First-principles data

| crystal | symmetry | case | method | result |
|---|---|---|---|---|
| Co3Ni3Sn4TeS3 | Cm | -0.8% uniaxial strain along [010] | GGA-PBEsol | density of electronic states g(E) within roughly 0.4 eV on either side of the Fermi level 0.654 states/eV per atom; ΔE vs. the undeformed cell 0.363 meV/atom; σ (uniaxial, tension positive) -0.972 GPa |
| EuCaBi | I4/mmm | - | SevenNet-0 (machine-learned potential) | atomic volume 35 Å3/atom |